Calculated properties

r²SCAN molecular dynamics run on (2×1) O overlayer of 0.5 ML coverage on Mo(110), O in threefold hollows, one impact of a neutral 25 eV Xe atom, incident along the normal, on a line that passes 0.97 Å from Mo 0.1 Å below the top and 1.70 Å from Mo at the top, slab at 0 K, depths below the host's highest atom, negative above it (remark: one trajectory, not a mean) finished: distance from the projectile to the nearest atom at 1.3 fs = 4.07 Å, distance from the projectile to the nearest atom at 11.6 fs = 3.59 Å, distance from the projectile to the nearest atom at 22.3 fs = 3.14 Å, distance from the projectile to the nearest atom at 33.1 fs = 2.72 Å, distance from the projectile to the nearest atom at 44.3 fs = 2.16 Å, distance from the projectile to the nearest atom at 52.2 fs = 1.96 Å
r²SCAN molecular dynamics run on adsorbate-free Ru(0001), one impact of a neutral 50 eV Ar atom, incidence ⊥ surface, two top-layer Ru atoms 1.49 and 1.54 Å off the incident axis, slab T = 0 K, depth from the top host atom (+ below, − above) (remark: one trajectory, not a mean) finished: distance from the projectile to the nearest atom at 29 fs = 1.67 Å, distance from the projectile to the nearest atom at 86 fs = 2.50 Å, distance from the projectile to the nearest atom at 155.6 fs = 2.79 Å, distance from the projectile to the nearest atom at 220.6 fs = 2.67 Å, distance from the projectile to the nearest atom at 261.3 fs = 4.06 Å